harmonic transition-state theory on rev-vdW-DF2 gives the elementary step MoO2F* → MoO2* + F* on Si-covered Mo(110) with 16.9 preadsorbed Si atoms per nm² (lateral cell area: 1.12 nm²) (remark: this method missed its lab check on clean surfaces' barriers; the barrier may be too high, as the path starts above the reactants' lowest state) a log10 of the backward rate constant in s⁻¹ (300 °C, per site at unit coverages) of 2.0.
harmonic transition-state theory on r2SCAN+rVV10//rev-vdW-DF2 predicts that the MoO2(NH)Cl2(a) + H(a) → MoO2(NH)Cl(a) + HCl(a) step on a β-Mo2N(001) slab with both Mo and N in the terminating layer (remark: the same calculation in rev-vdW-DF2 missed its lab check on barriers; the program warned about an electronic state; only an estimate, as no saddle converged) has a log10 of the backward rate constant in s⁻¹ (300 °C, per site at unit coverages) of 2.0.
harmonic transition-state theory on optB88-vdW//rev-vdW-DF2 predicts that the reaction Ti(N(CH3)2)2* + H* → Ti(N(CH3)2)* + HN(CH3)2* on Si-terminated TiSi(210) (axes b < c < a) (remark: the same calculation in rev-vdW-DF2 missed its lab check on barriers; only an estimate, as no saddle converged) has a log10 of the backward rate constant in s⁻¹ (300 °C, per site at unit coverages) of 6.6.
harmonic transition-state theory on optB88-vdW//rev-vdW-DF2 gives SiI3N(C(CH3)(NCH(CH3)2))(CH(CH3)2)* → iPr-amd* + SiI3* on the Co/Si-terminated CoSi(100) surface (iPr-amd: N,N'-diisopropylacetamidinate) (remark: the same calculation in rev-vdW-DF2 missed its lab check on barriers; only an estimate, as no saddle converged) a log10 of the backward rate constant in s⁻¹ (300 °C, per site at unit coverages) of -15.6 and a log10 of the reaction probability per collision from the gas (300 °C) of 0.0.
harmonic transition-state theory on r2SCAN+rVV10//rev-vdW-DF2 predicts that the reaction Cu(dmap)* → Cu* + dmap* on Al-terminated θ-CuAl2(001) (dmap: 1-dimethylamino-2-propoxide) (remark: the same calculation in rev-vdW-DF2 missed its lab check on barriers; the surface itself rearranges; the saddle has no imaginary mode on a rigid slab) has a log10 of the backward rate constant in s⁻¹ (300 °C, per site at unit coverages) of 7.5.
harmonic transition-state theory on optB88-vdW//rev-vdW-DF2 gives RhCl3* + Al* -> RhCl2* + AlCl* on Rh (111) (remark: the same calculation in rev-vdW-DF2 missed its lab check on barriers; a lower minimum than the products' lies just after the saddle; no saddle, as the path falls straight to the products) a log10 of the backward rate constant in s⁻¹ (300 °C, per site at unit coverages) of 4.7.
harmonic transition-state theory on r2SCAN+rVV10//rev-vdW-DF2 predicts that SiI2_ads → SiI_ads + I_ads on silicon-terminated tetragonal MoSi2(112) (remark: the same calculation in rev-vdW-DF2 missed its lab check on barriers; the surface itself rearranges) has a log10 of the backward rate constant in s⁻¹ (300 °C, per site at unit coverages) of 8.0.
harmonic transition-state theory on RPBE//rev-vdW-DF2 gives the reaction Ru(C6H6)(chd)* → Ru(cyclo[CCHCHCHCHCH])(chd)* + H* on Ru(0001) (chd: 1,3-cyclohexadiene) a log10 of the backward rate constant in s⁻¹ (300 °C, per site at unit coverages) of -6.7 and a log10 of the reaction probability per collision from the gas (300 °C) of -10.1.